{"formula": "Pr2H4S", "sg": "R-3m", "xc": "r2SCAN", "NN Pr–H separation [angstrom]": 2.29, "NN Pr–S separation [angstrom]": 2.98}
{"formula": "Ca2Ni4Sb3As", "sg": "P-4m2", "xc": "r2SCAN", "average Bader volume per Ca atom [Å³]": 13.9, "average Bader volume per Ni atom [Å³]": 15.6, "average Bader volume per Sb atom [Å³]": 25.7, "average Bader volume per As atom [Å³]": 21.4}
{"formula": "InZn₆Ag₆", "sg": "P6/mmm", "xc": "r2SCAN", "electron occupation of the 5p subshell per indium atom": 2.8, "centre of gravity of the occupied In 5p states with respect to the Fermi energy [eV]": -3.29}
{"formula": "C₄H₁₀N₈O₈", "sg": "P2₁/c", "xc": "r²SCAN+rVV10", "energy separation between the two highest valence bands [eV]": 0.02}